Crystal & Method & Result \\
\hline
Pt(100)/Sr2Ta2O7(010), coincidence cell 2 & r2SCAN+rVV10 & shortest distance across 2.19 Å; interface dipole 1.47 eV \\
Sn(110)/NaScO2(10-14), coincidence cell 2 & r2SCAN+rVV10 & shortest distance across 2.25 Å; interface dipole 1.48 eV \\
Ta2N(10-10)/BaBr2(001) & r2SCAN+rVV10 & shortest distance across 2.72 Å; interface dipole 1.62 eV \\
MnPt(001)/AgLaOS(001) & r2SCAN+rVV10 & shortest distance across 2.79 Å; interface dipole 1.05 eV \\
Fm-3m Al(111) on R-3m RbYS2(10-14) & r2SCAN+rVV10 & shortest distance across 2.37 Å; interface dipole 1.34 eV \\
CaO(100)/SiO2(001) [I-42d] & r2SCAN+rVV10 & shortest distance across 1.71 Å; interface dipole -4.72 eV \\
NiGe(011)/MgB9N(10-11) & r2SCAN+rVV10 & shortest distance across 2.00 Å \\
Fe3Si(111)/InSe(0001) [P6_3/mmc] & r2SCAN+rVV10 & shortest distance across 2.37 Å; interface dipole -1.19 eV \\